r2SCAN+rVV10 predicts that the (110) face of YPt (space group Pm-3m) has a work function of 3.32 eV.